{"formula": "rhombohedral Al₆Si₅", "sg": "R-3c, #167", "xc": "r2SCAN", "remark": "without LO-TO splitting", "highest-frequency Γ mode without LO–TO splitting [cm⁻¹]": 427}
{"formula": "TiTaNi2Al4", "sg": "Pmm2", "xc": "PET-OMat-S (machine-learned potential)", "remark": "without LO-TO splitting", "highest-frequency Γ mode without LO–TO splitting [cm⁻¹]": 378}
{"formula": "tetragonal GdCuMnGe₂", "sg": "I-4m2, #119", "case": "-3.6% biaxial strain in the (100) plane", "xc": "HISS", "remark": "without LO-TO splitting", "highest-frequency Γ mode without LO–TO splitting [cm⁻¹]": 290}
{"formula": "Mg2AgZn2Hg", "sg": "C2/m", "xc": "r2SCAN", "remark": "without LO-TO splitting", "highest-frequency Γ mode without LO–TO splitting [cm⁻¹]": 252}
{"formula": "MgAl2SiO6", "sg": "R-3", "xc": "MACE-MPA-0 (machine-learned potential)", "remark": "without LO-TO splitting", "highest-frequency Γ mode without LO–TO splitting [cm⁻¹]": 785}
{"formula": "cubic strontium aluminum niobate (Sr₂AlNbO₆)", "sg": "Fm-3m, #225", "xc": "PBEsol", "remark": "without LO-TO splitting", "highest-frequency Γ mode without LO–TO splitting [cm⁻¹]": 839}
{"formula": "orthorhombic Ba₂CuO₃", "sg": "Immm, #71", "case": "+0.5% uniaxial strain along [001]", "xc": "PBEsol", "remark": "without LO-TO splitting", "highest-frequency Γ mode without LO–TO splitting [cm⁻¹]": 462}
{"formula": "beta-Sn", "sg": "I41/amd", "xc": "r2SCAN", "remark": "without LO-TO splitting", "highest-frequency Γ mode without LO–TO splitting [cm⁻¹]": 126, "experimental value": "highest zone-centre phonon = 126.6 cm⁻¹ (β-Sn, Γ5 mode, zero-pressure value of fit to pressure data, Raman spectroscopy)"}
{"formula": "cubic RuRhInSn", "sg": "F-43m, #216", "xc": "optB88-vdW", "remark": "without LO-TO splitting", "highest-frequency Γ mode without LO–TO splitting [cm⁻¹]": 160}
{"formula": "hexagonal TiTaInC", "sg": "P6₃mc, #186", "xc": "PET-OMat-S (machine-learned potential)", "remark": "without LO-TO splitting", "highest-frequency Γ mode without LO–TO splitting [cm⁻¹]": 655}
{"formula": "tetragonal Au₂Ag₃", "sg": "I4/mmm, #139", "case": "at 3 GPa", "xc": "EAM (force field)", "remark": "without LO-TO splitting", "highest-frequency Γ mode without LO–TO splitting [cm⁻¹]": 152}
{"formula": "monoclinic Au₂Ga₂S₃Se", "sg": "C2, #5", "xc": "r2SCAN", "remark": "without LO-TO splitting", "highest-frequency Γ mode without LO–TO splitting [cm⁻¹]": 347}
{"formula": "Hf3Fe2Ni", "sg": "P4/mmm", "case": "+1% uniaxial strain along [100]", "xc": "r2SCAN", "remark": "without LO-TO splitting", "highest-frequency Γ mode without LO–TO splitting [cm⁻¹]": 234}
{"formula": "tetragonal RbK₄CuO₂S", "sg": "P4/mmm, #123", "xc": "HSE06", "remark": "without LO-TO splitting", "highest-frequency Γ mode without LO–TO splitting [cm⁻¹]": 635}
{"formula": "orthorhombic tungsten(VI) oxide (WO₃)", "sg": "Pbcn, #60", "xc": "HSE06", "remark": "without LO-TO splitting", "highest-frequency Γ mode without LO–TO splitting [cm⁻¹]": 1113}
{"formula": "trigonal MgYNi₂Ga₂", "sg": "P-3m1, #164", "xc": "PET-OMat-S (machine-learned potential)", "remark": "without LO-TO splitting", "highest-frequency Γ mode without LO–TO splitting [cm⁻¹]": 279}
{"formula": "SnBrI3", "sg": "P21", "case": "at 2 GPa", "xc": "r2SCAN+D3(BJ)", "remark": "doubtful; without LO-TO splitting", "highest-frequency Γ mode without LO–TO splitting [cm⁻¹]": 260}
{"formula": "rhombohedral YNiAuZn", "sg": "R3m, #160", "case": "+2.25% biaxial strain in the (0001) plane", "xc": "HSE06", "remark": "without LO-TO splitting", "highest-frequency Γ mode without LO–TO splitting [cm⁻¹]": 183}
{"formula": "In3Ga2AlAs6", "sg": "Pmm2", "xc": "PET-OMat-S (machine-learned potential)", "remark": "without LO-TO splitting", "highest-frequency Γ mode without LO–TO splitting [cm⁻¹]": 343}
{"formula": "LaYTa2O8", "sg": "C2", "xc": "HSE06", "remark": "without LO-TO splitting", "highest-frequency Γ mode without LO–TO splitting [cm⁻¹]": 823}
{"formula": "monoclinic ZnGa₂S₂Te₂", "sg": "C2, #5", "xc": "HISS", "remark": "without LO-TO splitting", "highest-frequency Γ mode without LO–TO splitting [cm⁻¹]": 344}
{"formula": "orthorhombic Rb₂BeO₂", "sg": "Ibam, #72", "xc": "SevenNet-0 (machine-learned potential)", "remark": "without LO-TO splitting", "highest-frequency Γ mode without LO–TO splitting [cm⁻¹]": 717}
{"formula": "trigonal NaMgAgF₆", "sg": "P312, #149", "case": "on the lattice of NaMgCuF6", "xc": "SevenNet-l3i5 (machine-learned potential)", "remark": "without LO-TO splitting", "highest-frequency Γ mode without LO–TO splitting [cm⁻¹]": 472}
{"formula": "monoclinic TiRhCu", "sg": "C2/c, #15", "xc": "r2SCAN", "remark": "without LO-TO splitting", "highest-frequency Γ mode without LO–TO splitting [cm⁻¹]": 285}
{"formula": "rhombohedral Zr₂PdAl₃", "sg": "R-3m, #166", "xc": "HSE06", "remark": "without LO-TO splitting", "highest-frequency Γ mode without LO–TO splitting [cm⁻¹]": 450}
{"formula": "hexagonal Ti₂Se", "sg": "P6₃/mmc, #194", "xc": "PBEsol", "remark": "without LO-TO splitting", "highest-frequency Γ mode without LO–TO splitting [cm⁻¹]": 330}
{"formula": "cubic ZnCo₂Ga", "sg": "Fm-3m, #225", "xc": "PBEsol", "remark": "without LO-TO splitting", "highest-frequency Γ mode without LO–TO splitting [cm⁻¹]": 265}
{"formula": "monoclinic Sr₃In₂As₄", "sg": "C2/m, #12", "xc": "PET-OMAD-S (machine-learned potential)", "remark": "without LO-TO splitting", "highest-frequency Γ mode without LO–TO splitting [cm⁻¹]": 293}
{"formula": "BaP2O6", "sg": "P-31m", "xc": "r2SCAN", "remark": "without LO-TO splitting", "highest-frequency Γ mode without LO–TO splitting [cm⁻¹]": 912}
{"formula": "PtGe2", "sg": "Pnnm", "case": "+1% biaxial strain in the (001) plane", "xc": "PBEsol", "remark": "without LO-TO splitting", "highest-frequency Γ mode without LO–TO splitting [cm⁻¹]": 248}
{"formula": "orthorhombic TiHfW₂N₄", "sg": "Pmm2, #25", "xc": "PBEsol", "remark": "without LO-TO splitting", "highest-frequency Γ mode without LO–TO splitting [cm⁻¹]": 618}
{"formula": "rhombohedral Na₂AuF", "sg": "R-3m, #166", "xc": "PBEsol", "remark": "without LO-TO splitting", "highest-frequency Γ mode without LO–TO splitting [cm⁻¹]": 285}